First-principles data

## TiRbIBr$_{4}$ (C2/m, #12)
r2SCAN+rVV10 results
electrons per atom (filled shells, Rb 4p): 6.0
band centre from the valence band top (filled shells, Rb 4p): -9.77 eV
electrons per atom (filled shells, Ti 3d): 2.5
band centre from the valence band top (filled shells, Ti 3d): -2.58 eV
electrons per atom (filled shells, I 5p): 5.4
band centre from the valence band top (filled shells, I 5p): -0.84 eV

## TiRhPdGa (I-4m2)
r2SCAN results
electrons per atom (filled shells, Ga 4s): 1.2
band centre from the Fermi level (filled shells, Ga 4s): -7.50 eV
electrons per atom (filled shells, Ga 4p): 2.4
band centre from the Fermi level (filled shells, Ga 4p): -3.78 eV